Simulation summary

* tellurium-doped Si<sub>3</sub>Ge (P-4m2) containing 1.9×10²⁰ cm⁻³ of substitutional Te_Si (0.521% of that sublattice), ordered alloy, periodic array of neutral dopants, site beside 2 Si and 2 Ge, at the undoped r2SCAN lattice, site symmetry mm2, no spin-orbit coupling: TASK on r²SCAN geometries (remark: not checked against measurements; another form is close in energy, and other methods may prefer it; its carriers are neither clearly free nor bound) energy of the conduction valley at 0.33 of the way from Γ to Z relative to the band edge in the undoped host 0.254 eV
* Si<sub>3</sub>Ge (P-4m2) at a substitutional Tl doping level of 1.5×10²¹/cm³ (12.5% of Ge positions), ordered alloy, periodic array of neutral dopants, at the undoped r2SCAN lattice, no spin-orbit coupling: r2SCAN (remark: not checked against measurements) energy of the conduction valley at 0.33 of the way from Γ to Z relative to the band edge in the undoped host 0.189 eV, doping-induced change in the energy of the conduction valley at 0.33 of the way along Γ→Z relative to the CBM 0.042 eV